According to r2SCAN+rVV10, the reaction Mo(cht)(CO)3 → Mo(cht)(CO)2* + CO (Mo(cht)(CO)3 = tricarbonyl(cycloheptatriene)molybdenum) at a full inhibitor layer of bis(dimethylamino)dimethylsilane (bound by SiMe2(NMe2)2 + H* → SiC4H12N* + C2H7N; 2.1 per nm²), less one molecule per cell, on amorphous SiO₂ surface bearing 4.1 OH groups per nm² (1.45 nm² cell) (remark: an unconfirmed saddle; one patch of a glass that a learned potential made; the reference layer relaxed to a lower form; the slab has a lower form) has a reacting Mo-O distance at the transition state of 2.84 Å and a reacting Mo-C distance at the transition state of 3.23 Å.
At the DFT (r2SCAN) level, an O atom (bonded to 2 In, 1 Ga and 1 Zn; 3.53 Å from the defect) at interstitial H (charge +1; as a hydroxyl; nearest metals Zn at 2.3 Å, Ga at 2.4 Å, Zn at 2.7 Å, In at 2.8 Å and Ga at 2.9 Å) in non-crystalline In–Ga–Zn oxide with [In]:[Ga]:[Zn] = 3:1:2 (remark: such values missed their lab check; a learned potential made the glass) shows a quadrupole coupling C_Q of ¹⁷O of 2.01 MHz and a field-gradient asymmetry η of 0.84.
At the HSE06 + Boltzmann transport with a constant mean free path level, C15 LaNi₂ in Fd3̄m, #227 (r2SCAN structure) (remark: the same calculation in r2SCAN missed its lab check) shows an ordinary weak-field Hall coefficient at 295 K (negative if electron-like) of 3.67 ×10⁻¹⁰ m³/C.
According to DFT (r2SCAN), an O atom (bonded to 2 In, 1 Ga and 1 Zn; 3.87 Å from the defect) at interstitial H (charge -1; as a hydroxyl; nearest metals Ga at 2.4 Å, In at 2.6 Å, Ga at 2.7 Å, Zn at 2.8 Å and In at 3.3 Å) in amorphous InGaZnO4 (remark: such values missed their lab check; a learned potential made the glass; it may ionize in a larger cell; metals trap two of the electrons, and in HSE06 such forms are almost never as stable as charge +1; the sign means little, as η is near 1) has a quadrupole coupling C_Q of ¹⁷O of 1.99 MHz and a field-gradient asymmetry η of 0.94.